Formula; Case; Functional; Remark; Shortest bond from adsorbate N to surface Co [Å]; Largest change in W-N bond length on adsorption [Å]; Largest change in C-N bond length on adsorption [Å]; Largest change in C-H bond length on adsorption [Å]
W(NtBu)2(NMe2)2 adsorbed on bare Co(0001); non-dissociative adsorption, θ = 0.68 nm⁻²; r2SCAN+rVV10; the program warned about an electronic state; 2.01; 0.086; 0.043; 0.014